r²SCAN predicts that a neutral N vacancy (V_N) in KNa2BN2 (I4/mmm, #139) (N-rich) has a ΔEf of 3.91 eV.